Computed values

hexagonal GaN, defect pair of tin substituting for gallium and a gallium vacancy, charge +1, spin 3/2, about Cs symmetry, nucleus: Ga with 4 N at 1.92 to 1.95 Å, 3.91 Å from the atom with the most spin, mean of 2 alike
functional: HSE06
remark: the ground state is unsure; the isotropic part lacks core polarization
⁶⁹Ga A-tensor eigenvalue of least magnitude: -35.4 MHz
⁶⁹Ga A-tensor eigenvalue of intermediate magnitude: -35.4 MHz
⁶⁹Ga principal hyperfine coupling constant (largest in magnitude): -36.6 MHz

ZB AsGa, iridium substituting for gallium, charge 0, spin 1, about Cs symmetry, nucleus: Ga with 4 As at 2.45 to 2.49 Å, 3.99 Å from the atom with the most spin, mean of 2 alike
functional: HSE06
remark: the ground state is unsure; the isotropic part lacks core polarization
⁶⁹Ga A-tensor eigenvalue of least magnitude: 34.5 MHz
⁶⁹Ga A-tensor eigenvalue of intermediate magnitude: 34.6 MHz
⁶⁹Ga principal hyperfine coupling constant (largest in magnitude): 40.8 MHz